Calculated properties

- the product complex of the gas-phase protolysis Mo(CH2CHCH2)Cp(CO)2 + HI → MoCpI(CO)2 + CH3CHCH2, singlet: ωB97M-V//ωB97X-D3(BJ) (remark: not checked against measurements) H − H(separated reactants) at 298 K -92.1 kJ/mol
- reaction Mo(CH2CHCH2)Cp(CO)2* → Mo(cyclo[CCHCHCHCH])(CH2CHCH2)(CO)2* + H* on Mo(111): RPBE//rev-vdW-DF2 (remark: this method puts whole depositions too far uphill) ΔE_rxn (species adsorbed separately) -1.22 eV